First-principles data

Task: estimate the PBEsol result for the (111) surface of C (space group Fd-3m) (6.2 Å film, hydrogen-capped).
Answer: electron affinity 0.89 eV

Task: estimate the r2SCAN result for a Sb-on-Hg substitution (site 4 of 4) in Hg4CdSe4Te (space group Imm2) (1 out of 12) (remark: doubtful: it includes the strain energy of another functional's geometry).
Answer: substitution energy 1.47 eV

Q: What does PBE+D3(BJ) give for an atomically thin sheet of Pt2VSe6 (space group C2/m) (2-layer slab) (remark: doubtful: the cells may differ in a second way, such as a distortion that only some of them made, so their differences needn't come from the stated change)?
A: The largest spin moment on one atom is 1.191 μB.

Task: estimate the SevenNet-l3i5 (machine-learned potential) result for a neutral Ta vacancy (site 3 of 3) in Ta3NbO10 (space group Amm2) (28-atom cell, from the pure elements).
Answer: formation energy 17.90 eV

In the lab, KHF2 (I4/mcm) shows a formation enthalpy of -221.72 kcal/mol (α, 298 K).
Q: What does r2SCAN give for alpha-potassium hydrogen difluoride?
A: The formation energy is -2.42 eV/atom.

Q: What does PBEsol give for an atomically thin sheet of SnTaSe2S2?
A: The lattice constant a is 3.534 Å, the lattice constant b is 6.610 Å, the mean distance to the nearest neighbour is 2.541 Å, the height between the outermost atoms is 3.203 Å, the mean distance from S to its 3 nearest neighbours is 2.535 Å and the mean distance from Se to its 3 nearest neighbours is 2.665 Å.

Q: What does PBEsol give for the (100) surface of Si3Ge2Sn (space group Imm2) (8.0 Å film, hydrogen-capped)?
A: The ionization potential is 4.40 eV.

Q: What does PBEsol give for Co2PtSi6 (space group Immm)?
A: The density of states within about 0.2 eV of the Fermi level is 0.300 states/eV per atom.